a mean-field microkinetic model on rev-vdW-DF2 (worse than guessing on published processes) gives rhodium thermal ALD on the Rh(111) surface by alternating RhH(CO)4 and O2 pulses (doses: 10 Pa for 2 s then 100 Pa for 10 s, with 5 s purges) (remark: this model missed its lab check; the model has no sink for the precursor's carbon, so any that stays limits growth; unlimited, CVD-like growth from an endless supply of gas) a net areal density of Rh atoms added per cycle at 100 °C of 10 atoms/nm², a net areal density of Rh atoms added per cycle at 200 °C of 5200 atoms/nm², a net areal density of Rh atoms added per cycle at 300 °C of 150000 atoms/nm² and a net areal density of Rh atoms added per cycle at 400 °C of 140000 atoms/nm².